1. the reaction CH3CH* → CH3* + CH* on Ni/Si-terminated NiSi(111): rev-vdW-DF2 (remark: not checked against measurements) reaction energy for separately adsorbed reactants and products -0.42 eV
2. [Ru(C₃H₂O₄)₂(H₂O)₂]⁻ in aqueous solution, octahedral, doublet, ligand bound by 4 carboxyl O; ligand, in any protonation state: malonate: ωB97M-V/SMD//B3LYP-D4 with no outer waters highest occupied orbital eigenvalue ε_H -9.010 eV, E(LUMO) (may correspond to a diffuse state) -0.714 eV, solvation free energy (continuum model) -356.8 kJ/mol, μ (center-of-mass origin) 14.82 D
3. aqueous reaction H3PO4 + Si(OH)2(NHSiH3)(OP(O)(OH)2) → SiH3(NH2) + Si(OH)2(OP(O)(OH)2)2, undissociated species, c = 1 mol/L, pure H2O as implicit solvent only: ωB97M-V/C-PCM//B3LYP-D4 (remark: checked against only a few measurements) reaction Gibbs energy Δ_rG at 25 °C -52.1 kJ/mol
4. a-In–Ga–Zn–O with cation ratio In:Ga:Zn = 1:1:2, Ga atom (bonded to 4 O; 2.71 Å from the defect) at interstitial H (charge -1; as a hydroxyl; nearest metals Zn at 2.4 Å, Ga at 2.6 Å, Ga at 2.7 Å, Zn at 3.0 Å and Ga at 3.0 Å): r2SCAN (remark: such values missed their lab check; a learned potential made the glass; metals trap two of the electrons, and in HSE06 such forms are almost never as stable as charge +1) NQCC C_Q for Ga-71 -10.6 MHz, electric-field-gradient (EFG) asymmetry η 0.82
5. adsorbate-free Cu (111) facet, Si atom (bonded to 2 H, and to 2 Cu of the surface) of intact adsorbed SiH2I2, adsorbed at a surface density of 1.14 × 10¹⁴ per cm²: PBEsol ΔSCF on r2SCAN+rVV10 geometries (remark: its lab check passed, but had no case like this; partly dissociated, with a bond stretched by over 18%; at best metastable, as a reacted form is lower) binding energy of the Si 2p3/2 photoemission line (zero at the Fermi level, calibrated using one measured line) 100.21 eV
6. amorphous Si3N4 with 4.3 NH2 and 4.3 NH per nm², HfI4 adsorbed on a full inhibitor layer of acetylacetone (enol) (bound by Hacac + NH2* → C5H7O2* + NH3; 3.4 per nm²), less one molecule per cell,, 1.16 nm² cell, gas at 10 Pa: transition-state theory on rev-vdW-DF2//r2SCAN+rVV10 (remark: not checked against measurements; one patch of a glass that a learned potential made; the slab has a lower form; with estimated vibrations) log₁₀ of the equilibrium fractional surface coverage of the undissociated molecule at 250 °C, reactions excluded -0.9
7. isolated neutral Mn–Cu atom pair, lowest state found, referenced to the free atoms: scalar-relativistic MP2 (remark: not checked against measurements) interatomic potential energy U(r) at r = 0.8 Å 202.4 eV, interatomic potential energy U(r) at r = 0.9 Å 123.1 eV, interatomic potential energy U(r) at r = 1.2 Å 30.38 eV, interatomic potential energy U(r) at r = 1.3 Å 20.22 eV, interatomic potential energy U(r) at r = 1.4 Å 12.78 eV, interatomic potential energy U(r) at r = 1.5 Å 7.968 eV
8. aqueous half-reaction [Pd(OH)6]²⁻ + 2 H⁺ + 2 e⁻ ⇌ [Pd(OH)4]²⁻ + 2 H2O: ωB97M-V/C-PCM//B3LYP-D4 with no outer waters (remark: the same calculation in ωB97M-V/SMD missed its lab check) E°_red (vs. SHE) 1.37 V
9. wurtzite Al₀.₆₇Sc₀.₃₃N with 2.08% of the anions replaced by As, cell and ions relaxed to zero stress, single Al₃₂Sc₁₆N₄₇As SQS cell: r2SCAN+rVV10 (remark: this method missed its lab check) piezoelectric coupling coefficient k_t^2 18.3 %
10. the reaction Cl2* → 2 Cl* on Si-terminated CoSi2(111): harmonic transition-state theory on optB88-vdW//rev-vdW-DF2 (remark: the same calculation in rev-vdW-DF2 missed its lab check on barriers; no saddle, as the path falls straight to the products; a reactant or product has no intact minimum) lg(k_rev/s⁻¹) at 300 °C, site-normalised, unit coverages -13.8
11. amorphous SiO_x network with stoichiometry x = 1.5 (represented by Si₄₄O₆₆), reaction Si-O + HF → Si-F + H-O of one molecule with one Si-O bond, at one 1.63 Å bond picked as typical, with the attacked Si bonded to 3 O and 1 Si, and the leaving O to 2 Si at an angle of 146° to the bond, with the molecule beside it, before it reacts: r2SCAN+rVV10 (remark: the glass is a bond-switching model) atoms-in-molecules (AIM) charge on the Si undergoing attack 2.46 e, q_Bader(leaving O) -1.64 e, net Bader charge on the reacting molecule's F -0.79 e, Bader charge on the transferred H atom 0.75 e
12. adsorbed BBB on Mo(321): RPBE//rev-vdW-DF2 (remark: the same calculation in rev-vdW-DF2 missed its lab check) energy of formation from BH₃(g) and H₂(g) -4.09 eV
13. gas-phase dissociative ionization e⁻ + MnMe(CO) → Mn(CO)⁺ + CH3 + 2 e⁻: r2SCAN-D4//ωB97X-D3(BJ) (remark: not checked against measurements; a structure keeps a stray imaginary mode) E_th (thermochemical, 0 K) 9.23 eV
14. (001) face of silicon (2×1 structure, rest of the surface covered with H), band of the rock of SiH3 bonded to Ge (2 modes per cell) at the reacting site after the step SiH3Cl(g) → SiH3* + Cl* (at the two atoms of one dimer (bare Ge and bare Ge)), cell area 2.4 nm²: PBEsol (remark: the product may have lower forms) intensity-weighted harmonic frequency ΣI_iω_i/ΣI_i 480 cm-1
15. a shorted capacitor of polar (Pca21) Hf0.5Zr0.5O2 (111) between Ru(0001) electrodes, 6 cation planes thick, ordered alloy, hcp Ru strained to fit the film, abrupt single-domain model, polarization counted from cubic fluorite, with Ta in place of all the outermost cations and 1/2 O added for each outermost cation at its top interface, polarized away from the top interface: r2SCAN+rVV10 (remark: not checked against measurements) fraction of the bulk out-of-plane polarization retained at the center of the film 127 %
16. unsupported (110) nanosheet comprising 6 cationic layers of t-Hf₀.₅Zr₀.₅O₂ (P42/nmc), indices based on a 3.6 × 3.6 × 5.2 Å unit cell, layered Hf/Zr ordering, bare surfaces: HSE06 on r2SCAN+rVV10 geometries (remark: not checked against measurements; it may have no barrier to the lower form; only metastable; the k-mesh can miss a band edge) ionisation energy (mean of both faces) 8.16 eV, electron affinity averaged over both surfaces 3.26 eV, theoretical bandgap energy (counting any surface states) 4.89 eV